Calculated properties

r²SCAN+rVV10 run on α-cristobalite SiO2(101) with 4.9 single silanols per nm², loss peak (mostly the O-H stretch of weakly hydrogen-bonded OH bonded to Si; the higher in wavenumber of 2 such) in the infrared difference spectrum (after less before, reacting groups only, field normal to the surface, 20 cm-1 line width) of the step La-O-H* + HfCl4 → La-O-HfCl3* + HCl (earlier: LaCp3 binds at O-H and loses Cp as CpH, then H2O replaces the grafted group's Cp with OH, releasing CpH (twice)), 1.6 nm² cell (remark: such values missed their lab check in r2SCAN+rVV10; other bonds also changed, which the equation doesn't show; the product may have lower forms) finished: harmonic wavenumber = 3780 cm-1